Simulation summary

r²SCAN run on ScNiGe2 (Immm) finished: nearest neighbours (Ni–Ge) = 2.30 Å, nearest neighbours (Sc–Ge) = 2.79 Å
r²SCAN run on YSc4Ru5 (P4/mmm) finished: absorption of a small sphere in water (400 to 700 nm) = 16 μm²/μm³, absorption of a small sphere in water (700 to 1350 nm) = 9.5 μm²/μm³